Sr2MgIr4Ge3 (P-4m2) was studied in optB88-vdW, where its density of electronic states g(E) within roughly 0.4 eV on either side of the Fermi level equals 0.382 states/eV per atom. Y substituting for Ba in Ba6IrPt2 (R-3) (1 in 24) was studied in GGA-PBEsol, where its substitutional energy equals -0.17 eV. a La4Sn2O(100) slab (I4/mmm) (7.2-Å-thick slab) was studied in HSE12s, where its work function equals 2.93 eV. Within r²SCAN+rVV10, N substituting for O in ScOF (Pnma) (1 in 16) is found to have a substitutional energy of 5.96 eV. Within r²SCAN+rVV10, the (100) surface of K2CdGeSe4 (I-4) (11.3 Å film) is found to have an electron affinity (EA) of 3.67 eV. Fe substituting for Rh in V6RhPt (Pm-3) (1 in 4) was studied in GGA-PBEsol, where its substitutional energy equals 0.40 eV. Within GGA-PBEsol, the (001) surface of EuMoO4 (I41/a) (5.8 Å film) is found to have a largest local magnetic moment (spin contribution) of 6.588 μB. Within GGA-PBEsol, MgCdZn2Te4 (R3m) is found to have a calculated energy band gap of 0.90 eV. Within DFT-LDA, V2MoFe (Fm-3m) (remark: doubtful) is found to have a Fermi-surface average of v_F of 2.252 10⁵ m/s. A lutetium substitutional on scandium in Sc2IrNi3 (R-3m) (1/8 substitution) was studied in r2SCAN meta-GGA, where its density of electronic states g(E) within roughly 0.4 eV on either side of the Fermi level equals 0.827 states/eV per atom. An indium substitutional on antimony in Hf4SbAs2P (P-6m2) (1/4 substitution) was studied in mBEEF, where its density of electronic states g(E) within roughly 0.4 eV on either side of the Fermi level equals 0.356 states/eV per atom. A gallium substitutional on magnesium (site 1 of 2) in Mg3CdO4 (Pmn21) (1/12 substitution) was studied in DFT-LDA (remark: doubtful: it includes the strain energy of another functional's geometry), where its substitutional energy equals 1.72 eV.